Simulation summary

monoclinic zirconium(IV) oxide, niobium-fluorine pair (Nb_Zr–F_O), charge 0, spin 1, on the O site with 3 Zr at a mean 2.09 Å, about C1 symmetry, nucleus: Zr with 7 O at 2.06 to 2.27 Å, 3.38 Å from the atom with the most spin by PBEsol on HSE06 geometries (remark: not checked against measurements) -> ⁹¹Zr nuclear quadrupole coupling constant (NQCC) -23.0 MHz
HfZrO₄ (hafnium zirconate) in Pc, monoclinic, yttrium-aluminum pair (Y_Zr–Al_Hf), polar orthorhombic phase, Hf and Zr in alternate (001) planes, charge -1, spin 1/2, about C1 symmetry, nucleus: Zr with 7 O at 2.00 to 2.31 Å, 3.2 Å from the atom with the most spin by HSE06 (remark: this charge is never the stable one) -> ⁹¹Zr nuclear quadrupole coupling constant (NQCC) 46.0 MHz, η 0.52, local spin population from Voronoi analysis -0.003 electrons, integrated d spin density inside the atomic PAW sphere -0.002 electrons